crystal  symmetry  functional  volume by a learned potential, on a structure that it relaxed and DFT didn't [Å³ per atom]  formation energy by a learned potential, on a structure that it relaxed and DFT didn't [eV per atom]  energy above rivals by a learned potential, on a structure that it relaxed and DFT didn't [meV per atom]
tetragonal TiNb₃Al₈  I4/mmm, #139  a learned potential, on a structure that the potential relaxed and DFT didn't  15.99  -0.399  32